DFT-r2SCAN predicts that Au1 Nb1 Pd1 Rh1 (#119) has an unscreened Drude plasma frequency ħω_p of 4.60 eV, a minimum unscreened plasma energy over polarizations of 4.33 eV, a lowest plasmon frequency of 10.31 eV, a total solar absorptance of an opaque surface of 43 %, a visible light transmittance of a 10 nm film of 16 % and a bandwidth of hyperbolic dispersion of 0.00 eV.
r²SCAN+rVV10 predicts that Pt1 Te1 (#166) has an unscreened Drude plasma frequency ħω_p of 6.24 eV, a minimum unscreened plasma energy over polarizations of 5.08 eV, a lowest plasmon frequency of 15.12 eV, a plasmonic FOM (−Re ε/Im ε) at 633 nm of 0.16, a total solar absorptance of an opaque surface of 37 % and a visible light transmittance of a 10 nm film of 23 %.
DFT-r2SCAN predicts that TiPdSi (P21/m) has an unscreened Drude plasma frequency ħω_p of 1.66 eV, a minimum unscreened plasma energy over polarizations of 1.14 eV, a lowest plasmon frequency of 18.32 eV, a total solar absorptance of an opaque surface of 45 %, a visible light transmittance of a 10 nm film of 20 % and a bandwidth of hyperbolic dispersion of 0.00 eV.
DFT-r2SCAN gives Ce7 Ni3 (#186) an unscreened Drude plasma frequency ħω_p of 1.12 eV, a minimum unscreened plasma energy over polarizations of 1.03 eV, a lowest plasmon frequency of 10.83 eV, a plasmonic FOM (−Re ε/Im ε) at 633 nm of 0.27, a total solar absorptance of an opaque surface of 35 % and a visible light transmittance of a 10 nm film of 20 %.
DFT-r2SCAN predicts that C1 In1 Nb3 (#63) has an unscreened Drude plasma frequency ħω_p of 3.28 eV, a minimum unscreened plasma energy over polarizations of 2.75 eV, a lowest plasmon frequency of 18.61 eV, a total solar absorptance of an opaque surface of 45 %, a visible light transmittance of a 10 nm film of 23 % and a bandwidth of hyperbolic dispersion of 0.00 eV.
DFT-r2SCAN gives Au3 Ge4 Sr2 Zn1 (#115) an unscreened Drude plasma frequency ħω_p of 4.66 eV, a minimum unscreened plasma energy over polarizations of 3.39 eV, a lowest plasmon frequency of 12.96 eV, a plasmonic FOM (−Re ε/Im ε) at 633 nm of 0.17, a total solar absorptance of an opaque surface of 40 % and a visible light transmittance of a 10 nm film of 36 %.
r²SCAN+U predicts that Sr3ScV2O9 (P-3m1) has an unscreened Drude plasma frequency ħω_p of 1.55 eV, a lowest plasmon frequency of 0.97 eV, a width of the transparent region above the plasmon frequency of 1.48 eV, a total solar absorptance of an opaque surface of 79 %, a visible light transmittance of a 10 nm film of 87 % and an absorptive part ε$_{2}$ of the interband dielectric function averaged from 800 to 2500 nm of 1.6.
DFT-r2SCAN predicts that In1 Pd1 Ti1 Zn1 (#216) has an unscreened Drude plasma frequency ħω_p of 4.14 eV, a lowest plasmon frequency of 12.96 eV, a total solar absorptance of an opaque surface of 50 %, a visible light transmittance of a 10 nm film of 35 % and an absorptive part ε$_{2}$ of the interband dielectric function averaged from 800 to 2500 nm of 22.
r²SCAN+rVV10 predicts that Ba1 Pt1 Sr1 (#12) has an unscreened Drude plasma frequency ħω_p of 2.47 eV, a lowest plasmon frequency of 6.25 eV, a plasmonic FOM (−Re ε/Im ε) at 633 nm of 0.51, a total solar absorptance of an opaque surface of 54 %, a visible light transmittance of a 10 nm film of 60 % and a bandwidth of hyperbolic dispersion of 0.00 eV.
DFT-r2SCAN gives Cu15 La2 Zn2 (#166) an unscreened Drude plasma frequency ħω_p of 3.67 eV, a minimum unscreened plasma energy over polarizations of 3.45 eV, a lowest plasmon frequency of 11.09 eV, a plasmonic FOM (−Re ε/Im ε) at 633 nm of 1.0, a total solar absorptance of an opaque surface of 27 % and a visible light transmittance of a 10 nm film of 32 %.
DFT-r2SCAN predicts that Y3Pd5Si (Imma) has an unscreened Drude plasma frequency ħω_p of 2.97 eV, a minimum unscreened plasma energy over polarizations of 2.42 eV, a lowest plasmon frequency of 11.13 eV, a plasmonic FOM (−Re ε/Im ε) at 633 nm of 0.16, a total solar absorptance of an opaque surface of 44 % and a visible light transmittance of a 10 nm film of 32 %.
r²SCAN+rVV10 predicts that Au1 Ba3 P1 (#11) has an unscreened Drude plasma frequency ħω_p of 1.55 eV, a minimum unscreened plasma energy over polarizations of 1.36 eV, a lowest plasmon frequency of 8.42 eV, a total solar absorptance of an opaque surface of 67 %, a visible light transmittance of a 10 nm film of 51 % and a bandwidth of hyperbolic dispersion of 0.00 eV.
DFT-r2SCAN predicts that Ni4 Rh3 Zn1 (#139) has an unscreened Drude plasma frequency ħω_p of 4.46 eV, a minimum unscreened plasma energy over polarizations of 3.49 eV, a plasmonic FOM (−Re ε/Im ε) at 633 nm of 0.70, a total solar absorptance of an opaque surface of 26 %, a visible light transmittance of a 10 nm film of 16 % and a bandwidth of hyperbolic dispersion of 0.00 eV.
DFT-r2SCAN gives Al2 In1 Ni9 (#123) an unscreened Drude plasma frequency ħω_p of 4.10 eV, a minimum unscreened plasma energy over polarizations of 3.80 eV, a lowest plasmon frequency of 18.11 eV, a plasmonic FOM (−Re ε/Im ε) at 633 nm of 0.54, a total solar absorptance of an opaque surface of 34 % and a visible light transmittance of a 10 nm film of 22 %.
DFT-r2SCAN predicts that Ag2 Pt1 Sr2 (#63) has an unscreened Drude plasma frequency ħω_p of 4.02 eV, a minimum unscreened plasma energy over polarizations of 3.34 eV, a lowest plasmon frequency of 6.67 eV, a plasmonic FOM (−Re ε/Im ε) at 633 nm of 0.40, a total solar absorptance of an opaque surface of 47 % and a visible light transmittance of a 10 nm film of 46 %.
DFT-r2SCAN gives In1 Mg3 Pd2 (#123) an unscreened Drude plasma frequency ħω_p of 6.90 eV, a minimum unscreened plasma energy over polarizations of 6.82 eV, a lowest plasmon frequency of 9.26 eV, a plasmonic FOM (−Re ε/Im ε) at 633 nm of 1.4, a total solar absorptance of an opaque surface of 22 % and a visible light transmittance of a 10 nm film of 27 %.